a free-standing (001) film of 6 cation layers cut from tetragonal (P42/nmc) ZrO2, indexed on a 3.6 × 3.6 × 5.2 Å cell, with 1 HF taken up on each face per 26 Å² cell by r2SCAN+rVV10 (remark: not checked against measurements; the film left that phase as it relaxed, and what it became depends on the search) → effective co-ordination number of cation layer 1, counting inwards from each face and averaging the two 6.1, effective co-ordination number of cation layer 2, counting inwards from each face and averaging the two 6.6, effective co-ordination number of cation layer 3, counting inwards from each face and averaging the two 6.7
unsupported 6-cation-layer (001) slab cleaved from ferroelectric o-Hf0.5Zr0.5O2 (Pca21), polar axis c, Hf and Zr in alternate planes, at -3% biaxial strain, with 1 × (OH⁻ added on the positive face and H⁺ added on the negative face) per 25 Å² cell by r2SCAN+rVV10 (remark: not checked against measurements) → CN_eff (cation layer 1 from the polarization's positive face) 5.6, CN_eff (cation layer 2 from the polarization's positive face) 6.7, CN_eff (cation layer 3 from the polarization's positive face) 6.8, CN_eff (cation layer 4 from the polarization's positive face) 6.8, CN_eff (cation layer 5 from the polarization's positive face) 6.6, CN_eff (cation layer 6 from the polarization's positive face) 5.8
m-HfO2 (-111) slab in vacuum (P21/c, 5 cation layers), with 2 × (O replaced by 2 F) on each face per 44 Å² cell by r2SCAN+rVV10 (remark: not checked against measurements) → effective co-ordination number of cation layer 1, counting inwards from each face and averaging the two 6.7, effective co-ordination number of cation layer 2, counting inwards from each face and averaging the two 6.7, effective co-ordination number of cation layer 3, counting inwards from each face and averaging the two 6.8